First-principles data

| Crystal | Symmetry | Functional | Magnetization M [μB per atom] |
|---|---|---|---|
| copper titanium sulfide CuTiS$_{2}$ | #43 | r²SCAN+rVV10 | 0.00 |
| barium carbide Ba$_{2}$C$_{3}$ | #64 | r²SCAN | 0.00 |
| Na$_{2}$AgSiO$_{4}$ | #15 | r²SCAN | 0.00 |
| indium aluminum oxide InAlO$_{3}$ | #62 | HSE06 | 0.00 |
| calcium cobalt phosphide CaCo$_{2}$P$_{2}$ | #139 | r²SCAN | 0.28 |
| Co6Al19 | C2/m | r²SCAN | 0.00 |
| lithium fluoride LiF | #136 | r²SCAN | 0.00 |
| B$_{17}$C$_{5}$ | #1 | r²SCAN | 0.00 |
| Ag2HfO3 | P63cm | r²SCAN | 0.00 |
| zinc iron oxide Zn$_{3}$FeO$_{4}$ | #26 | r²SCAN+U | 0.00 |
| ZnCr2O2(PO4)2 | P21/c | r²SCAN+U | 0.27 |
| manganese iron silicide MnFeSi$_{5}$ | #2 | r²SCAN | 0.00 |
| YAg3PdO4 | P4/nmm | r²SCAN | 0.00 |
| magnesium gold indium selenide MgAuInSe$_{2}$ | #11 | r²SCAN+rVV10 | 0.00 |
| cesium manganese iron oxide Cs$_{4}$MnFe$_{3}$O$_{8}$ | #11 | HSE06 | 0.00 |
| Cs2AgCu2Fe2TaSe8 | P2 | r²SCAN | 0.00 |
| intermetallic Ti$_{4}$CoPd$_{11}$ | #38 | PBEsol | 0.02 |
| FeSc4Br4F | P42/nnm | r²SCAN+U | 0.00 |
| intermetallic NbFe$_{6}$Ga$_{3}$Al$_{2}$ | #10 | r²SCAN | 0.00 |
| BaFe2GeSe6 | C2/c | r²SCAN | 0.00 |
| BiCu2O3 | I4/mmm | r²SCAN+rVV10 | 0.00 |
| intermetallic HfZn$_{2}$ | #191 | r²SCAN | 0.00 |
| K2Sr6CrTi4Os3O24 | R-3m | r²SCAN+U | 0.15 |
| Hf$_{4}$Ta$_{2}$ReC$_{3}$N$_{2}$ | #194 | r²SCAN | 0.00 |